Calculated properties

At the ωB97M(2) with measured sublimation enthalpies and rev-vdW-DF2's formation energy of the solid level, the reaction Ta(CH3O)5(g) + Si2Cl6(g) → TaSi2(s) + 5 CO(g) + 9/2 H2(g) + 6 HCl(g) (remark: the same calculation in ωB97M-V missed its lab check) shows a reaction enthalpy at 298 K of 11.76 eV.